DFT results

(110) GaP surface, thickness t = 13.5 Å; PET-OMat-S (machine-learned potential); surface energy 0.74 J/m² [measured: surface energy = 1.5 J/m² (single crystal, (110) face, indentation bend fracture)]
hexagonal LiIO3 (P63), neutral fluorine interstitial, vs. pure elements, 30 atoms/cell; BLYP (remark: doubtful: it includes the strain energy of another functional's geometry); formation energy 0.41 eV